DFT results

gaseous Rh(OMe)2 (name: dimethoxorhodium) was studied in binary-encounter-Bethe (BEB) theory on Hartree-Fock orbitals with an ωB97M-V threshold (remark: not checked against measurements; Hartree-Fock's electronic state may differ from DFT's), where its total electron impact ionisation cross-section at 70 eV equals 12.7 Å², its total electron impact ionisation cross-section at 100 eV equals 12.9 Å², its total electron impact ionisation cross-section at 200 eV equals 10.9 Å², its total electron impact ionisation cross-section at 500 eV equals 6.75 Å² and its total electron impact ionisation cross-section at 1000 eV equals 4.18 Å².
(cyclopentadienyl)tris(dimethylamido)hafnium adsorbed on a full inhibitor layer of 1,2,4-triazole (bound by triazole + NH2* → C2H2N3* + NH3; 3.4 per nm²) on amorphous Si3N4 with surface densities of 4.3 NH2 and 4.3 NH per nm² (1.16 nm² cell) was studied in r2SCAN+rVV10 (remark: not checked against measurements; one patch of a glass that a learned potential made; the slab has a lower form), where its adsorption energy for molecular (undissociated) adsorption, negative if favourable equals -0.86 eV.
H at a subsurface interstitial site of the Al/Rh-terminated RhAl(110) surface (1.3 H atoms/nm², most stable site up to 2.15 Å deep) was studied in rev-vdW-DF2, where its H z-coordinate relative to the top atoms of the clean slab (positive towards vacuum) equals -0.58 angstrom, its shortest H–Rh distance equals 1.71 angstrom, its shortest H–Al distance equals 1.90 angstrom and its QTAIM charge of H equals -0.47 e.
Within PBEsol + Boltzmann transport with a constant relaxation time, Sc5Pt9Si7 (P-6) (r2SCAN structure) (remark: the same calculation in r2SCAN missed its lab check on Hall coefficients for a constant mean free path; so anisotropic that a polycrystal's value can lie far from the mean) is found to have an ordinary RH at 295 K (H ∥ a, low-field limit, negative if electron-like) of 21.9 ×10⁻¹⁰ m³/C, a RH (ordinary, B → 0, B ∥ c, T = 295 K, negative if electron-like) of -28.8 ×10⁻¹⁰ m³/C and an ordinary RH at 295 K (low-field limit, directional average, negative if electron-like) of 5.00 ×10⁻¹⁰ m³/C.
the Σ13 (111) twist grain boundary in fcc Rh was studied in RPBE (remark: not checked against measurements; the work of separation may be too high), where its work of separation equals 3.06 J/m^2.
wurtzite Al0.67Sc0.33N with 16.7% B on the cation sublattice (stress-free, one quasi-random Al24Sc16B8N48 cell) was studied in DFT (LDA) (remark: the same calculation in r2SCAN+rVV10 missed its lab check), where its electromechanical coupling factor kt² equals 21.9 %.
the gas-phase reaction Ru(allyl)2 → Ru(allyl) + allyl was studied in ωB97M-V//PBE0-D3(BJ) in PySCF (remark: not checked against measurements; unsure, as CCSD(T) disagrees; a ground state's spin is unsure), where its bond dissociation enthalpy at 298 K equals 309.8 kJ mol⁻¹.
Within HSE06 ΔSCF on r2SCAN geometries, Ge on Ga's site in wurtzite GaN (P63mc) (charge +1, atom: N with 1 Ge at 1.88 Å and 3 Ga at 1.99 to 2.00 Å, 1.9 Å from the defect) (remark: such values missed their lab check) is found to have a N 1s core-level shift (CLS) referenced to the ideal bulk crystal of 0.96 eV.
the reaction RuH2* → RuH* + H* on Ru/Si-terminated CsCl-type RuSi(110) was studied in r2SCAN+rVV10//rev-vdW-DF2 (remark: this method puts whole depositions too far uphill), where its surface reaction energy ΔE, each adsorbate in its own cell equals 0.43 eV.
Within HSE06-D3(BJ)//r2SCAN+rVV10, the reaction Sc* + F* + Zn(C2H5)2(g) → Sc(C2H5)* + ZnF(C2H5)(g) at a top Sc atom (originally bonded to 5 F) on ScF3(100) (5-fold-coordinated site) (1.62 nm² cell) (remark: not checked against measurements) is found to have a reaction energy of ligand uptake of 1.67 eV.
Bis(ethylcyclopentadienyl)ruthenium adsorbed on a full inhibitor layer of butylphosphonic acid (bound by BuPO3H2 + OH* → PC4H10O3* + H2O; 3.4 per nm²) on a-SiO2 (4.1 OH/nm²) (1.45 nm² cell) was studied in r2SCAN+rVV10 (remark: not checked against measurements; one patch of a glass that a learned potential made; the slab has a lower form), where its adsorption energy for molecular (undissociated) adsorption, negative if favourable equals -0.88 eV.
the Al(CH3)2Cl* + TaBr5* → Al(CH3)2BrCl* + TaBr4* step on the (110) surface of Al3Ta with Al termination was studied in optB88-vdW//rev-vdW-DF2 (remark: this method puts whole depositions too far uphill), where its surface reaction energy ΔE, each adsorbate in its own cell equals -1.02 eV.
the elementary step SiH2I* → SiHI* + H* at the Ni/Si-terminated (111) surface of NiSi was studied in harmonic transition-state theory on RPBE//rev-vdW-DF2, where its lg(k_fwd/s⁻¹) at 200 °C equals 6.4, its lg(k_fwd/s⁻¹) at 300 °C equals 7.5, its lg(k_fwd/s⁻¹) at 400 °C equals 8.3 and its log10(k_rev/s⁻¹) at 300 °C, per site at unit coverages equals 3.2.
Within PBEsol on HSE06 geometries, a Ge dangling bond (backed by two Si and one Ge) (charge -1; 1.0 Å into the Si0.5Ge0.5 from the interface; nearest its centre are Ge at 0.0 Å, Si at 2.4 Å and Si at 2.5 Å) in a stack of SiO2 film on a relaxed Si0.5Ge0.5(001) substrate (remark: atoms' shifts narrowly missed their lab check; one small model of the interface; the alloy is an ordered stand-in) is found to have an initial-state contribution to the defect-induced Ge 2p binding-energy shift of an atom 0.0 Å from the defect's center of -0.98 eV, an initial-state contribution to the defect-induced Si 2p binding-energy shift of an atom 2.4 Å from the defect's center of -0.49 eV, an initial-state contribution to the defect-induced Si 2p binding-energy shift of an atom 2.5 Å from the defect's center of -0.49 eV, an initial-state contribution to the defect-induced Ge 2p binding-energy shift of an atom 2.5 Å from the defect's center of -0.52 eV, a defect-induced O 1s core-level binding energy shift (initial-state approximation, single atom at 3.1 Å from the defect centre, lower-valued of 2 groups there) of -0.44 eV and a defect-induced initial-state O 1s binding-energy shift for one atom 3.1 Å from the defect center (higher-valued of 2 site types at that distance) of -0.34 eV.
a free-standing (010) film of 6 cation layers cut from polar orthorhombic (Pca21) ZrO2 (polar axis c, with 1 × (3 O replaced by 2 N) on each face per 27 Å² cell) was studied in PBEsol on r2SCAN+rVV10 geometries (remark: not checked against measurements), where its surface energy per unit area (mean of both faces, relative to the crystal and free NH3 and H2O at 0 K) equals 4.3 J/m^2, its energy with respect to the bulk monoclinic (P21/c) phase and isolated NH3 and H2O molecules at 0 K equals 1260.3 meV per cation, its energy of the parent bulk crystal relative to the bulk monoclinic (P21/c) phase equals 52.3 meV per cation, its oxygen-to-nitrogen exchange reaction energy of the bare film with NH3, evolving H2O, per 3 O replaced by 2 N (negative when favoured) equals 4.388 eV and its unsigned vacuum potential jump ΔV_vac between opposite faces equals 0.00 eV.
the dissociation of adsorbed NH2NH into adsorbed NHNH and H on Mo(321) was studied in RPBE//rev-vdW-DF2, where its activation energy (Ea) relative to the adsorbed reactant state equals 0.94 eV.
the aqueous cleavage of the Si-N bond of Si(OSi(OH)3)(OH)2-NHSiH3 (a cluster model of nitride with silica on it) by water (3 further explicit waters, in pure water, associative path) was studied in ωB97M-V/C-PCM//B3LYP-D4 (remark: this method missed its lab check; ωB97M-V's Si-N barriers are far below those from measured etch rates), where its overall free-energy barrier ΔG‡ (25 °C, largest climb from the reactants or any earlier minimum) equals 80.5 kJ mol⁻¹ and its log10 k (Eyring, per bond, k in s⁻¹, 25 °C, pure water) equals -1.3.
Within DD-RSH-CAM, Na at an interstitial site (Na_{i}) in monoclinic arsenic(III) selenide is found to have a nearest-neighbour Na–Se distance, charge state +1 of 2.80 angstrom.
A surface Al atom (bonded to 7 Al, and to Cl of the adsorbate; 0.3 Å above the adsorbate-free surface's top heavy atom) beside the adsorbed product of the step MoO2Cl2 → MoOCl2* + O* on bare Al(111) surface (coverage 0.91 per nm²) was studied in r2SCAN on r2SCAN+rVV10 geometries (remark: the product may have lower forms), where its Q_Bader of Al (ground state) equals 0.51 e and its Q_Bader of Al (final state, incl. core-hole charge) equals -0.70 e.
Within LAK on r2SCAN geometries, an O atom (bonded to 1 In and 3 Zn; to 3 Zn without the defect; 3.71 Å from the defect) at interstitial H (charge -1; as a hydroxyl; nearest metals Zn at 2.4 Å, In at 2.5 Å, Zn at 2.6 Å, In at 2.6 Å and Zn at 2.8 Å) in amorphous In-Zn-O with In:Zn = 1:3 (remark: such values missed their lab check; a learned potential made the glass; metals trap two of the electrons, and in HSE06 such forms are almost never as stable as charge +1; includes a lasting rearrangement of the glass) is found to have an oxygen-17 quadrupolar coupling C_Q of 1.29 MHz.
Hf replacing C (Hf_{C}) in 4H-carborundum (P6_3mc) (4H polytype, hexagonal (h) C site, charge +2, Hf relaxed off the site, like an interstitial beside a vacancy, no free-carrier scattering, 1e20 defects/cm³, averaged over directions) was studied in HSE06 (partly with r2SCAN force constants) + T-matrix and Boltzmann transport (remark: the same calculation in r2SCAN missed its lab check on dopants that give free carriers; the defect's scattering is probably a little low; from a small supercell, whose images affect the defect strongly), where its 300 K lattice thermal conductivity with phonon MFPs boundary-limited to 20 nm equals 19.4 W/m·K, its 300 K lattice thermal conductivity with phonon MFPs boundary-limited to 100 nm equals 32.4 W/m·K and its 300 K lattice thermal conductivity with phonon MFPs boundary-limited to 1000 nm equals 45.3 W/m·K.
Within PBE0-D3(BJ)/SMD//B3LYP-D4, HF-induced splitting of Si(OH)3-NHBH2 (SiBN model cluster) at its Si–N bond with H3O⁺ as co-reactant under aqueous conditions (3 further explicit waters, etchant at 1 mol/L, its parts already together, associative path) (remark: this method missed its lab check) is found to have a G_rel of the product complex (25 °C, reference: infinitely separated reactants) of -45.8 kJ mol⁻¹.
Within LAK on r2SCAN geometries, an In atom (neighbours O at 2.06, 2.12, 2.15, 2.19 and 2.38 Å; nearest metal Ga at 3.06 Å; 5.17 Å from the defect) at an O vacancy (charge +1; the missing O was bonded to 2 In, 1 Ga and 1 Zn; nearest metals In at 2.1 Å, In at 2.2 Å, Ga at 2.4 Å, Zn at 2.5 Å and In at 3.2 Å) in amorphous form of InGaZnO4 (remark: not checked against measurements; a learned potential made the glass; the isotropic part lacks core polarization; this form is never the stable one in HSE06) is found to have a ¹¹⁵In isotropic hyperfine coupling constant of 44.9 MHz, a principal ¹¹⁵In hyperfine coupling constant of least magnitude of 43.5 MHz, a principal value of A(¹¹⁵In) with the second-largest magnitude of 43.7 MHz and an A_max(¹¹⁵In) (hyperfine principal value of largest magnitude) of 47.5 MHz.
Within harmonic transition-state theory on r2SCAN+rVV10//rev-vdW-DF2, I atom transfer from adsorbed SiFI3 to the Si-terminated (112) surface of tetragonal WSi2, leaving SiFI2* (remark: the same calculation in rev-vdW-DF2 missed its lab check on barriers; the surface itself rearranges; the saddle is mainly another motion than the bond's breaking) is found to have a log10(k_rev/s⁻¹) at 300 °C, per site at unit coverages of -7.1.
SiH3OC(CH3)(CHC(CH3)(O)) adsorbed on Co/Si-terminated CoSi(100) was studied in detailed balance with unit sticking on r2SCAN+rVV10//rev-vdW-DF2 (remark: the same calculation in rev-vdW-DF2 missed its lab check on binding energies; a lower, chelated state may have been missed; the slab's lower magnetic state isn't used), where its log10 k_des(200 °C) in s⁻¹ equals -15.0, its log10 k_des(300 °C) in s⁻¹ equals -8.9 and its log10 k_des(400 °C) in s⁻¹ equals -4.7.
Within HSE06 (relaxed in HSE06), oxygen vacancy in amorphous indium–gallium oxide (In:Ga atomic ratio 1:1) (Fermi level at the conduction band minimum, against ½O2) (remark: a learned potential made the glass; not checked against measurements; some of its traps are shallow in r2SCAN, and may ionise in a larger cell) is found to have a formation energy spread (1σ) over sites at charge 0 of 0.47 eV.
Within ωB97M-V//ωB97X-D3(BJ), gaseous SnMe3(dmp) (name: (3-dimethylaminopropyl)trimethyltin) is found to have a ΔE for cation relaxation from the neutral equilibrium structure to a rearranged structure of -1.17 eV.
Interstitial Li in wurtzite ZnO (P63mc) (charge +1, no free-carrier scattering, 1e20 defects/cm³) was studied in HSE06 (partly with r2SCAN force constants) + T-matrix and Boltzmann transport (remark: the same calculation in r2SCAN missed its lab check on dopants that give free carriers; the defect's scattering is probably a little low), where its mean defect scattering rate of 1.5 THz phonons equals 1.0 ns⁻¹, its mean defect scattering rate of 2 THz phonons equals 3.9 ns⁻¹, its mean defect scattering rate of 3 THz phonons equals 47 ns⁻¹ and its mean defect scattering rate of 4 THz phonons equals 63 ns⁻¹.
the gas-phase TS for protolytic formation of Hf(NH2NH)I3 from HfI4 and N2H4 with release of HI (singlet path) was studied in ωB97X-D3(BJ), where its absolute value of the imaginary frequency equals 512 1/cm and its sum of Hirshfeld charges on the atoms of the first reactant equals -0.18 e.
SiCl3N(C(CH3)(NCH3))(CH3)_ads → SiCl2N(C(CH3)(NCH3))(CH3)_ads + Cl_ads on IrSi(011) (Si termination, b < a < c) was studied in rev-vdW-DF2 (remark: this method missed its lab check; a lower, chelated state may have been missed; DFT didn't follow the whole path), where its activation energy (Ea) relative to the adsorbed reactant state equals 0.43 eV.
Within DFT-r2SCAN, wurtzite Ga0.75Sc0.25N with La on 4.17% of the cation sites (stress-free, one quasi-random Ga34Sc12La2N48 cell, single domain) (remark: not checked against measurements) is found to have a piezoelectric constant e33 of 1.55 C/m², a piezoelectric constant e31 of -0.50 C/m², a piezoelectric constant e15 of -0.31 C/m² and a thin-film piezoelectric stress constant e31,f (clamped) of -1.21 C/m².
I/Cu(110) with 5.6 I atoms nm⁻² adsorbed on the originally clean surface (0.72 nm² cell) was studied in RPBE//r2SCAN+rVV10 (remark: r2SCAN+rVV10 missed its lab check on level shifts), where its E_vac − EF equals 4.21 eV and its work function change upon surface modification equals -0.09 eV.